Computed values

Calculations on LaRhAl4Si2 (P4/mmm, #123) with PBEsol (remark: without LO-TO splitting) yield a maximum zone-center phonon frequency (no LO-TO splitting) of 462 1/cm. With r2SCAN, we obtain for Al2Ga2N2PAs (Amm2) (Amm2 order with 50% unlike pairs) a mean atomic volume of 15.6 A^3/atom. Calculations on Ti2Zr2CN3 (R-3m, #166) with PBEsol yield a mean atomic volume of 10.8 A^3/atom. Calculations on ZrSiC2 (P63mc, #186) with GLLB-SC yield a directionally averaged hole effective mass (harmonic mean) of 0.930 m0. With r2SCAN+rVV10, we obtain for ordered Hf0.5Ti0.5SSe (P-3m1, #164) ((0001) biaxial strain, ε = -1%) an electronic density of states near the Fermi level (within about 0.2 eV) of 0.205 states/eV per atom. With LC-ωPBE, we obtain for sodium thiochromite (P-3m1, #164) a theoretical band-gap energy of 7.02 eV. Calculations on SrRuAs (P4/nmm, #129) with rVV10 yield a formation energy per atom of -0.57 eV per atom. Calculations on C6H16Ga2Cl4N2 (P-1, #2) with HSE06+D3 yield a mean atomic volume of 11.6 A^3/atom.